DFT results

1. Hf$_6$Pt$_7$Al$_{16}$ in Fm-3m: r2SCAN modulus of rigidity (G) 91 GPa, Young's modulus E 230 GPa
2. BaMn$_3$O$_6$ in Pnma: r2SCAN modulus of rigidity (G) 40 GPa, Young's modulus E 107 GPa
3. Pd$_6$B in C2/c, (1 3 -3) surface: r2SCAN work function φ 5.05 eV
4. Ba$_3$Cr$_2$S$_6$ in R-3c: r2SCAN modulus of rigidity (G) 33 GPa, Young's modulus E 83 GPa
5. kieserite-type NiSeO$_4$·H$_2$O: r²SCAN+U net magnetization 0.00 Bohr magnetons per atom
6. Ni$_5$O$_8$ in R-3m: r2SCAN enthalpy of formation -1.03 eV per atom
7. MgNiIr in Imma: r2SCAN enthalpy of formation -0.27 eV per atom
8. CuGa$_3$P$_2$Se$_2$ in P-4m2: HSE06 calculated smallest direct gap 1.57 eV
9. beta-BeO: r²SCAN+rVV10 CBM effective mass 0.59 m0
10. NiBeP in F-43m, (1 1 1) surface, spin polarization neglected: r2SCAN γ$_{surf}$ 1.24 J/m²
11. ZnAl4As4Se in R3m: HSE06 calculated smallest direct gap 2.49 eV, calculated band gap with SOC 2.04 eV
12. Ag$_2$HgGeTe$_2$S$_2$ in C2, As$_\text{S}$: the study of a defect (r²SCAN+rVV10, along one configuration coordinate) full width at half height of the defect luminescence band at 300 K 0.23 eV, defect electron-phonon coupling strength (Huang-Rhys S) 16.5
13. Ba$_2$Ru$_3$O$_{10}$ in C2/m, (0 0 1) surface, slab: large: learned potential, on a structure that it relaxed and DFT didn't E$_{ads}$(H) from an ML potential on its own relaxed geometry without DFT relaxation -1.73 eV, MLIP adsorption energy of CH$_3$ at the MLIP-relaxed geometry, without DFT relaxation 0.35 eV, MLIP adsorption energy of H relative to that of CH$_3$ (MLIP-relaxed structure, no DFT relaxation) -2.08 eV
14. Pb$_2$P$_3$O$_{10}$ in Cm, (0 1 0) surface: r2SCAN γ$_{surf}$ 0.38 J/m²
15. MgAl(HPO$_4$)(PO$_4$)·2H$_2$O in P2$_1$: r2SCAN bulk modulus K 44 GPa
16. Co2Al5 in P63/mmc: r2SCAN transport spin polarisation P$_t$ (negative for minority spin) 0.00 %, minimum plasma energy ħω_p over all directions 1.77 eV, maximum directional plasma frequency ω$_p$,max 2.47 eV, bulk resistivity times mean free path, ρ$_{0λ}$ 46.3 10⁻¹⁶ Ω m², product of bulk resistivity and mean free path along the most favourable axis 39.9 10⁻¹⁶ Ω m², ρλ along the worst axis 67.8 10⁻¹⁶ Ω m²
17. VSe in Pnma, spin polarization neglected: r2SCAN calculated E$_g$ 0.00 eV
18. CuCdAlS3 in C2221: r2SCAN modulus of rigidity (G) 27 GPa, Young's modulus E 74 GPa
19. Ba$_3$GeO$_5$ in I4/mcm: r²SCANh calculated E$_g$ 4.50 eV
20. SrMg3Cd8Te12 in P1: HSEsol enthalpy of formation -0.73 eV per atom
21. BaAl11 in I41/amd, (100) surface: r2SCAN work function φ 3.25 eV
22. B$_2$CS in I-42d: HSE06 calculated smallest direct gap 2.21 eV
23. Ba2Ni5Ge4 in C2/m: r²SCAN, for its lowest face surface energy 0.52 J/m², work function 2.03 eV
24. Ta$_3$MnPt$_{12}$ in Im-3m, (1 1 1) surface: r2SCAN r2SCAN E$_{ad}$(CO) -1.55 eV, E$_{ads}$(C) from r2SCAN 3.32 eV, r2SCAN adsorption energy of C relative to that of CO 4.87 eV